Simulation summary

Sr5Rh2Bi (I4/mcm) was studied in r2SCAN meta-GGA (remark: metallic, and in good metals electrons carry most of the heat), where its B/G equals 1.80, its longitudinal sound velocity equals 3.18 km s⁻¹, its transverse acoustic velocity equals 1.80 km s⁻¹, its mean sound speed equals 2.00 km s⁻¹, its Debye temperature equals 187 K and its minimal lattice thermal conductivity (k$_{min}$) equals 0.37 W m⁻¹ K⁻¹. Pr2WC2 (P42/mnm) was studied in r2SCAN meta-GGA, where its number of electrons in occupied 5d states per Pr atom equals 2.2, its band center ε_5d − E$_F$ of occupied Pr states equals -2.43 eV, its number of electrons in occupied 5d states per W atom equals 4.6, its band center ε_5d − E$_F$ of occupied W states equals -3.28 eV, its number of electrons in occupied 2p states per C atom equals 3.1 and its band center ε_2p − E$_F$ of occupied C states equals -3.40 eV. Within r2SCAN meta-GGA, BaAg6In4 (P-6) is found to have a bulk elastic modulus of 64 GPa. Within r2SCAN meta-GGA, Pt7ZnGe2Bi2 (I4/mmm) is found to have a ΔH$_f$ of -0.32 eV atom⁻¹. Within r²SCAN+U shifted to the HSE06 gap, Ba$_4$Mn$_3$AmO$_{12}$ (R$\bar{3}$m, no. 166) is found to have a n$_o$(589 nm) of 2.29 and a refractive index n$_c$ at 589 nm of 2.39. GaPO3S (P1) was studied in r2SCAN meta-GGA, where its ΔH$_f$ equals -1.82 eV atom⁻¹. LaRu$_2$AlC (Cmcm, no. 63) was studied in r2SCAN meta-GGA, where its R at λ = 450 nm equals 50 %, its R at λ = 550 nm equals 51 %, its R at λ = 633 nm equals 53 % and its R at λ = 650 nm equals 53 %. BaScSe$_3$ (C2/m, no. 12) was studied in r²SCAN+rVV10, where its electron DOS effective mass equals 1.5 m₀, its effective density of states in the conduction band at 300 K equals 4.6e+19 cm⁻³, its energy separation to the next conduction band equals 0.05 eV, its m$_h$* equals 1.1 m₀, its valence band DOS mass equals 2.4 m₀ and its effective valence band density of states (300 K) equals 9.2e+19 cm⁻³.